{"compound": "hexagonal As1 F5", "space_group": "P6₃/mmc, hexagonal", "system": "species: F2", "method": "rev-vdW-DF2", "mean energy to give off all its F2 [eV per molecule]": 4.98, "mass that it can give off as F2 [%]": 55.9}
{"compound": "monoclinic Ag2 Cs1 F7", "space_group": "C2/c, monoclinic", "system": "species: F2", "method": "DFT (r2SCAN)", "mean energy to give off all its F2 [eV per molecule]": 4.66, "mass that it can give off as F2 [%]": 27.6}